Calculated properties

polar orthorhombic (Pca21) Hf0.5Zr0.5O2, (101) film at +2% biaxial strain, one quasi-random Hf16Zr16O64 cell, lowest unconstrained path found for polarization reversal in 32 formula units
functional: HSE06 on r²SCAN+rVV10 geometries
remark: not checked against measurements; its saddle is one of uniform reversal
switching barrier: 41.0 meV per formula unit